DFT results

formula; space group; functional; result
AgCuSe; Cm; r2SCAN; energy separation ΔE to the next valence band 0.28 eV
Cd2SeTe3Zn2; C2, No. 5; r2SCAN; band gap E_g neglecting spin-orbit coupling (r2SCAN) 1.35 eV
Ir2Sb2ScV; Pmn21, No. 31; r2SCAN; bulk modulus B 157 GPa
2H delafossite silver indium oxide; -; r2SCAN; energy separation ΔE to the next valence band 0.00 eV